First-principles data

[SOGGA] NbRu2Pt (P4/mmm, tetragonal), tantalum at the niobium position, 1 in every 8 substituted (remark: doubtful: it includes the strain energy of another functional's geometry): substitution energy = -0.21 eV
[HSE06] Sc4IrPt2Zn (R-3m, rhombohedral), neutral scandium-site vacancy (8-fold site), 32-site supercell, all Δμ = 0 relative to the elemental phases (remark: doubtful: it includes the strain energy of another functional's geometry): formation enthalpy = 1.61 eV
[MS1] HfZr4Se7Te3 (P3m1, trigonal), neutral hafnium-on-zirconium antisite (site 2 of 4), 45-atom supercell: D(E) averaged from about 0.4 eV below to about 0.4 eV above E_F = 0.204 states/eV per atom
[PBEsol] SrMoF6 (C2, monoclinic): volume = 16.9 Å^3/atom
[HSE06] BaLaCuS3 (010) surface (P21/m, monoclinic), t_film = 8.1 Å: IP = 4.88 eV
[HSE12s] AuZn5 (P21/m, monoclinic): computed bandgap energy = 0.00 eV
[SevenNet-l3i5 (machine-learned potential)] RbLi2F3 (Immm): frequency of the lowest Γ-point optical mode (negative values denote imaginary frequencies) = 85.48 cm⁻¹
[PBEsol] Ta14WMo (P4/mmm, tetragonal), neutral hydrogen interstitial, 32-atom supercell: D(E) averaged from about 0.4 eV below to about 0.4 eV above E_F = 1.113 states/eV per atom